Simulation summary

TaSnSe2 (space group P63/mmc, hexagonal), Va_Ta× center, 32 atoms/cell; PBEsol; electronic density of states near the Fermi level (within about 0.4 eV): 0.462 states/eV per atom
ThSiSe (space group I4/mmm), Ni substituting for Si, 1 in 10; r2SCAN (remark: doubtful); electronic density of states near the Fermi level (within about 0.4 eV): 0.265 states/eV per atom